Computed values

With SevenNet-l3i5 (machine-learned potential), we obtain for tetragonal Ba2BiFO3 [P4/nmm] (remark: without LO-TO splitting) a highest optical phonon frequency at Γ of 514 1/cm.
With DFT-PBEsol, we obtain for tetragonal BaLa2O2 [I4/mmm] ((110) biaxial strain, ε = +1%) a calculated band gap of 0.00 eV.
Calculations on orthorhombic Hg3La2Pt3 [Amm2] with MACE-MPA-0 (machine-learned potential) yield an E_form of -0.63 eV per atom.
Calculations on Ti3Pt [Pm-3m] with DFT-r2SCAN yield a lowest optical phonon frequency at Γ (imaginary shown as negative) of 102.1 1/cm.
Calculations on CoNiInSb [Pmma] (-3% biaxial strain in the (100) plane) with DFT (LDA) yield a net magnetization of 0.00 Bohr magnetons per atom.
With r2SCAN+D3(BJ)-ATM, we obtain for C6Cl4BrNO [P21] an E_form of 0.00 eV per atom.
Calculations on hexagonal Al2B6Zn [P6/mmm] with DFT-HSE06 yield an E_form of 0.04 eV per atom.
With PET-OMat-S (machine-learned potential), we obtain for Fe6ZnSi [R-3m] a lowest optical phonon frequency at Γ (imaginary shown as negative) of 136.3 1/cm.